Calculated properties

PET-OMAD-S (machine-learned potential) gives ordered Ba0.5Sr1.5CaMoO6 in P-4m2 (remark: doubtful: the cell and its end members may not have kept one structure) an energy of mixing from Ba2CaMoO6 and Sr2CaMoO6 in the Fm-3m structure of 0.821 meV/atom.